Simulation summary

HSE06 at r2SCAN's lattice gives Be on Al's site next to Sc on Al's site in wurtzite AlN in P63mc (charge +1, C1 symmetry) an average Be–N bond length (3 bonds of the defect Be, 72-site supercell, single k-point) of 1.687 Å.